Simulation summary

Ca2Au3InAl4 in P-4m2, Ge substituting for In, 1 in 4
functional: PET-OMAD-S (machine-learned potential)
substitution energy: -0.19 eV

trigonal Sc3NiAl5 in P31m, No. 157, neutral Ar interstitial (Ar_i), 27-atom supercell
functional: HSE06
density of states within about 0.4 eV of the Fermi level: 0.285 states/eV per atom

rhombohedral Mg3CdPt6Si2 in R3m, No. 160
functional: r2SCAN
remark: doubtful: the average over energy may be far from the value at the Fermi level itself, and can even change the other way
density of states within about 0.4 eV of the Fermi level: 0.246 states/eV per atom

monoclinic Pb7S3Se4 in C2/m, No. 12, neutral S vacancy (V_S) (site 2 of 2), relative to the pure elements, supercell of 42 atoms
functional: r2SCAN
formation energy: 2.51 eV

rhombohedral Sc2InAlN4 in R3m, No. 160, C substituting for N (C_N) (next to 3 Al and 3 In), site fraction 1/16
functional: r2SCAN
lattice constant a: 3.146 Å
lattice constant c: 30.84 Å
mean distance from the doped site to its 6 nearest neighbours: 2.232 Å
change in volume per atom: 0.879 %

tetragonal ZrPdIn5 in P4/mmm, No. 123, neutral In interstitial (In_i), 28-atom supercell
functional: HSE06
density of states within about 0.4 eV of the Fermi level: 0.417 states/eV per atom

tetragonal Ca3ZrPd4 in P4/mmm, No. 123
functional: vdW-DF3-opt1
remark: doubtful: it includes the strain energy of another functional's geometry
formation energy: -0.71 eV per atom

hexagonal Zr2Cr3Si in P63/mmc, No. 194, Ti substituting for Cr (Ti_Cr), site fraction 1/18
functional: r²SCAN+rVV10
density of states within about 0.4 eV of the Fermi level: 0.927 states/eV per atom

orthorhombic La2Fe2CoPtB4 in C222, No. 21
functional: r2SCAN
shear modulus (Hill average): 81.48 GPa
Young's modulus (Hill average): 204.7 GPa
energy of mixing from LaFeCoB2 and LaFePtB2 in the I-4m2 structure: -9.458 meV/atom
Poisson's ratio (Hill average): 0.256
longitudinal speed of sound in a polycrystal: 5.541 km/s
transverse speed of sound in a polycrystal: 3.174 km/s

triclinic In5AlAs4P2 in P1, No. 1
functional: PBEsol
mean electron effective mass: 0.03 electron masses

cubic Ni3PtCu12 in Im-3m, No. 229
functional: PBEsol
density of states within about 0.4 eV of the Fermi level: 0.675 states/eV per atom
energy of mixing from PtCu3 and NiCu3 in the Pm-3m structure: 6.552 meV/atom

triclinic MgCu2P2O8 in P1, No. 1, neutral antisite P on the Cu sublattice (P_Cu) (site 2 of 2), 26-atom supercell
functional: r2SCAN
net spin moment of the cell: 0.000 μB
largest spin moment on one atom: 0.701 μB

orthorhombic In4ClI3 in Cmmm, No. 65, Cd substituting for In (Cd_In) (next to 1 Cl and 5 I), site fraction 1/16
functional: vdW-DF2
net spin moment of the cell: 0.951 μB
largest spin moment on one atom: 0.258 μB

(100) monoclinic Ca3N2 surface in C2/m, No. 12, slab thickness = 19.4 Å
functional: HSE06
mean distance to the nearest neighbour: 2.378 Å
distance between the film's outermost nuclei: 18.39 Å
shortest distance between two atoms: 2.306 Å

trigonal W3MoS5Te3 in P3m1, No. 156, Sb substituting for W (Sb_W) (site 1 of 3), site fraction 1/9
functional: r²SCAN+rVV10
lattice constant a: 3.309 Å
lattice constant c: 26.65 Å
mean distance from the doped site to its 6 nearest neighbours: 2.811 Å
change in volume per atom: 2.159 %

rhombohedral Na2TcI6 in R-3, No. 148, nanosheet, N = 3 layers
functional: r²SCAN+rVV10
density of states within about 0.2 eV of the Fermi level: 1.180 states/eV per atom

Ba2FeWO6 in Fm-3m, Bi substituting for Fe, 1 in 4
functional: r2SCAN
net spin moment of the cell: 11 μB
largest spin moment on one atom: 3.583 μB

tetragonal NbPd6Zn in P4/mmm, No. 123
functional: r2SCAN
lattice constant a: 3.921 Å
lattice constant c: 7.759 Å
density: 11.09 g/cm³
mean distance to the nearest neighbour: 2.752 Å
mean distance from Nb to its 12 nearest neighbours: 2.755 Å

CsLi2BiBr6 in R-3
functional: r2SCAN
theoretical band gap: 3.79 eV

orthorhombic Y2PdAu3Ga4 in C222, No. 21, Pb substituting for Ga (Pb_Ga) (site 2 of 3), site fraction 1/12
functional: r²SCAN+SOC
remark: doubtful: it includes the strain energy of another functional's geometry
substitution energy: 1.23 eV

(110) tetragonal LaY4Al5 surface in P4/mmm, No. 123, slab thickness = 10.2 Å
functional: HSE03+SOC
theoretical band gap: 0.00 eV

rhombohedral Ta4GeS7 in R3m, No. 160, long dopant–dopant distance
functional: r²SCAN+SOC
density of states within about 0.4 eV of the Fermi level: 0.472 states/eV per atom

Mo2Se3Te, neutral Te vacancy in a sheet, 36-atom cell
functional: HSE12s
remark: doubtful
ionization potential: 5.87 eV

orthorhombic VCrB2 in Amm2, No. 38, neutral B vacancy (Vac_B) (site 2 of 2), relative to the pure elements, supercell of 28 atoms
functional: PET-OMAD-S (machine-learned potential)
formation energy: 2.35 eV